{"compound": "α-quartz SiO2", "space_group": "P3221", "system": "Be on Si's site, net spin 1 μB at charge +1 and 0 μB at charge 0", "method": "HISS + one-dimensional multiphonon theory with HSE06 coupling", "remark": "the same atoms are lower as another defect; the spin is unsure; the carrier changes its orbital on the way; from an extrapolated curve; such values missed their lab check badly, and real capture can be far faster", "hole capture cross-section σ_p at 300 K via direct multiphonon emission, defect charge q = 0 before capture [cm²]": 3.2e-15}
{"compound": "amorphous InGaZnO4 with a low mass density of 5.53 g cm⁻³", "system": "O atom (neighbours Ga at 1.85 Å (which has 4 O), In at 2.11 Å (4 O), In at 2.12 Å (5 O); 3.86 Å from the defect) at an O vacancy holding one H (charge +1; as H on metal; the missing O was bonded to 2 In and 1 Ga; nearest metals In at 2.0 Å, In at 2.2 Å, Ga at 2.9 Å, Ga at 3.1 Å and Zn at 3.2 Å)", "method": "DFT (r2SCAN)", "remark": "not checked against measurements; a learned potential made the glass; without the cell's charged background, about 0.2 eV higher per unit of positive charge; with the core hole its sign may differ", "initial-state oxygen 1s core-electron binding energy minus its mean value in the film without defects [eV]": 0.12, "O 1s BE shift (initial state only, same atom, defective minus pristine) [eV]": -0.50}